Simulation summary

1. ZnSiCl6 [P-3]: AM05 (remark: doubtful: it includes the strain energy of another functional's geometry) total-energy difference E − E(ordered R-3) -36.80 meV/atom